tetragonal intermetallic Y5InAl4 (P4/mmm, no. 123), neutral vacancy on the Y sublattice (site 1 of 3), 40-atom cell, from the pure elements; PET-OMAD-S (machine-learned potential); formation energy E_f 1.81 eV
orthorhombic W3VS6Se2 (Imm2, no. 44), neutral Se on the W site (next to 6 S), 24-atom cell, from the pure elements; HSE06+D3(BJ) (remark: doubtful: it includes the strain energy of another functional's geometry); formation energy E_f 4.86 eV
BaMgSiS4 (P21/m), neutral S vacancy (site 1 of 3), 28-atom cell, from the pure elements; GGA-PBEsol; formation energy E_f 2.18 eV
orthorhombic barium calcium cadmium antimonide BaCaCdSb2 (Cmc21, no. 36), neutral vacancy on the Ba sublattice, 30-atom cell, from the pure elements; LDA (remark: doubtful: it includes the strain energy of another functional's geometry); formation energy E_f 4.05 eV
monoclinic intermetallic Ba3Zn2Sn2 (C2/m, no. 12), neutral Sn self-interstitial, 28-atom cell, from the pure elements; HSE06 (remark: doubtful: it includes the strain energy of another functional's geometry); formation energy E_f -0.24 eV
monoclinic lanthanum yttrium lutetium oxide La2YLuO6 (P21/c, no. 14), neutral Lu on the Y site, 40-atom cell, from the pure elements; GGA-PBEsol; formation energy E_f -0.02 eV
monoclinic Sc4Sb2PS (P2/m, no. 10), neutral Sb on the S site, 32-atom cell, from the pure elements; PET-OMAD-S (machine-learned potential); formation energy E_f 2.49 eV
tetragonal intermetallic Mg2LaZn4 (I4/mmm, no. 139), neutral vacancy on the La sublattice, 28-atom cell, from the pure elements; r²SCAN; formation energy E_f 2.02 eV